DFT results

Task: estimate the DFT (PBEsol) result for Y2Sc5N7(001) surface in C2/m (14.3 Å thick film).
Answer: specific surface energy 1.88 J m⁻²

Q: What does HSE06 hybrid DFT give for CaCoPdGe2(100) surface in I-4m2 (8.1 Å thick film) (remark: doubtful: it includes the strain energy of another functional's geometry)?
A: The specific surface energy is 1.30 J m⁻².

Q: What does MACE-MPA-0 (machine-learned potential) give for CoPtNi2(100) surface in I-4m2 (3.6 Å thick film)?
A: The specific surface energy is 2.08 J m⁻².

Task: estimate the SevenNet-0 (machine-learned potential) result for Sr2Cu2CoO2Se2(100) surface in I4/mmm (3.9 Å thick film).
Answer: specific surface energy 0.59 J m⁻²

Q: What does HSE06 hybrid DFT give for Au3CuIn2Sn6(10-10) surface in P-3m1 (7.6 Å thick film) (remark: doubtful: it includes the strain energy of another functional's geometry)?
A: The specific surface energy is 0.46 J m⁻².

Task: estimate the MACE-MPA-0 (machine-learned potential) result for CoPtCuAl5(110) surface in P4mm (4.0 Å thick film).
Answer: specific surface energy 1.25 J m⁻²

Task: estimate the SevenNet-l3i5 (machine-learned potential) result for the (010) surface of TiIr in Cmcm (8.2 Å film) (remark: doubtful: the cells may differ in a second way, such as a distortion that only some of them made, so their differences needn't come from the stated change).
Answer: specific surface energy 1.48 J m⁻²

Task: estimate the HSE06 hybrid DFT result for MgMnSi(100) surface in P4/nmm (5.7 Å thick film) (remark: doubtful: it includes the strain energy of another functional's geometry).
Answer: specific surface energy 1.20 J m⁻²

Q: What does PET-OMat-S (machine-learned potential) give for ordered K1.5Na1.5Bi(11-20) surface in P3m1 (8.4 Å thick film)?
A: The specific surface energy is 0.24 J m⁻².

Task: estimate the vdW-DF-cx result for OsRuP4(110) surface in P2/m (7.5 Å thick film) (remark: doubtful: it includes the strain energy of another functional's geometry).
Answer: specific surface energy 2.01 J m⁻²

Task: estimate the HISS result for ordered CdS0.6Se0.4(010) surface in Imm2 (10.5 Å thick film) (remark: doubtful: it includes the strain energy of another functional's geometry).
Answer: specific surface energy 0.38 J m⁻²

Q: What does DFT (PBEsol) give for YAgAl4Ge2(10-10) surface in R-3m (6.1 Å thick film)?
A: The specific surface energy is 1.25 J m⁻².

Task: estimate the GAM result for the (0001) surface of Fr2ThI6 in P-3m1 (13.7 Å film).
Answer: specific surface energy 0.05 J m⁻²

Task: estimate the rMS-RPBEl result for LaPdAgSn2(100) surface in P4/nmm (4.6 Å thick film) (remark: doubtful: it includes the strain energy of another functional's geometry).
Answer: specific surface energy 0.90 J m⁻²

Task: estimate the DFT (PBEsol) result for Y3Co2Ni(110) surface in P4/mmm (7.0 Å thick film).
Answer: specific surface energy 1.45 J m⁻²

Task: estimate the r2SCAN meta-GGA result for TiCo(010) surface in Pnma (12.2 Å thick film).
Answer: specific surface energy 2.48 J m⁻²

Q: What does DFT-LDA give for MnAg3S4(100) surface in I-42m (5.6 Å thick film) (remark: doubtful: it includes the strain energy of another functional's geometry)?
A: The specific surface energy is 0.63 J m⁻².

Task: estimate the optB86b-vdW result for MgScRhPd(110) surface in F-43m (4.5 Å thick film) (remark: doubtful: it includes the strain energy of another functional's geometry).
Answer: specific surface energy 1.53 J m⁻²

Q: What does r2SCAN meta-GGA give for the (010) surface of K2Li2HfSe4 in C2/m (8.0 Å film)?
A: The specific surface energy is 0.44 J m⁻².

Task: estimate the AM05 result for LaNi9In2(100) surface in P4/mbm (8.2 Å thick film) (remark: doubtful: it includes the strain energy of another functional's geometry).
Answer: specific surface energy 2.18 J m⁻²

Q: What does PET-OMat-S (machine-learned potential) give for Ag2SnSTe2(100) surface in Cmc21 (13.2 Å thick film)?
A: The specific surface energy is 0.08 J m⁻².

Task: estimate the WC result for the (001) surface of baddeleyite (zirconium oxide) (10.4 Å thick film) (remark: doubtful: it includes the strain energy of another functional's geometry).
Answer: specific surface energy 1.50 J m⁻²
When ZrO2 (monoclinic, P21/c) is measured, the mean surface energy is 2.9 J/m² (surface enthalpy, hydrated surface, averaged over facets, calorimetry on nanoparticles).

Q: What does r2SCAN meta-GGA give for Tl2ZrF6(10-10) surface in P-3m1 (10.5 Å thick film)?
A: The specific surface energy is 0.15 J m⁻².

Task: estimate the r²SCAN+SOC result for Zr4GaSi(101) surface in P4/mcc (6.2 Å thick film) (remark: doubtful: it includes the strain energy of another functional's geometry).
Answer: specific surface energy 1.94 J m⁻²

Task: estimate the HSE06 hybrid DFT result for Cd3S2Te(100) surface in Imm2 (6.4 Å thick film).
Answer: specific surface energy 0.33 J m⁻²

Q: What does r2SCAN meta-GGA give for FePt2Ni2(11-20) surface in R3m (8.0 Å thick film)?
A: The specific surface energy is 2.13 J m⁻².

Task: estimate the DFT-LDA result for lithium monoarsenide(010) surface in P21/c (10.5 Å thick film).
Answer: specific surface energy 0.76 J m⁻²

Task: estimate the r²SCAN+rVV10 result for lacunar spinel V4GaS8(001) surface in F-43m (4.8 Å thick film) (remark: doubtful: it includes the strain energy of another functional's geometry).
Answer: specific surface energy 0.43 J m⁻²

Q: What does HSE06 hybrid DFT give for the (0001) surface of VSn2 in P6222 (9.7 Å film) (remark: doubtful: it includes the strain energy of another functional's geometry)?
A: The specific surface energy is 0.40 J m⁻².

Task: estimate the r2SCAN meta-GGA result for TiW4(110) surface in I4/m (14.9 Å thick film).
Answer: specific surface energy 3.99 J m⁻²

Task: estimate the DFT-LDA result for the (11-20) surface of Ca4Mg3 in R-3 (14.9 Å film) (remark: doubtful: it includes the strain energy of another functional's geometry).
Answer: specific surface energy 0.67 J m⁻²

Task: estimate the HSE03 result for the (110) surface of Ca2PtAu in P4/mmm (9.9 Å film) (remark: doubtful: it includes the strain energy of another functional's geometry).
Answer: specific surface energy 0.69 J m⁻²